Calculated properties

HSE06 with spin–orbit coupling run on Sr4SnS5 [No. 79], holes finished: highest power factor over relaxation time (300 K) = 27 ×10¹⁰ W/(m K² s), highest power factor over relaxation time (600 K) = 38 ×10¹⁰ W/(m K² s), highest power factor over relaxation time (900 K) = 41 ×10¹⁰ W/(m K² s)